Calculated properties

Within r²SCAN with HSE06 band edges, a substitutional Ce impurity at the Sm site in Sm(SeO₃)Cl (space group No. 62) (chemical potential limit: equilibrium with host decomposition phases) is found to have an E_form (EF at midgap) of 0.73 eV. A substitutional Al impurity at the Hf site in Cu₂HfTe₂S (space group No. 12) (defect formation energy minimized over growth conditions) was studied in r²SCAN with HSE06 band edges, where its E_form (EF at midgap) equals 0.72 eV. Within r²SCAN with HSE06 band edges, a vacant O site in Sb₃O₄F (space group No. 14) (site 4e, (x, y, z) = (0.38, 0.17, 0.53), μ limit with the lowest defect E_form) (remark: further charges may be stable) is found to have an E_form (EF at midgap) of 1.50 eV. Within r²SCAN+rVV10 with HSE06 band edges, Al on Te's site in AgAlTe2 (space group I-42d) (in the growth that favours it most) is found to have an E_form (EF at midgap) of 3.04 eV.